{"compound": "otherwise clean Ge(001)-2×1", "system": "reaction BH* → B* + H* (decomposition of an adsorbed fragment; the group's H moves to a surface Ge atom that is bonded to its site) bridging neighbouring atoms of two dimers in one row (Ge and Ge), 2.56 nm² cell", "method": "r²SCAN+rVV10", "remark": "not checked against measurements; the surface rearranged as it relaxed", "E_rxn to the product, at the best site located [eV]": 0.68}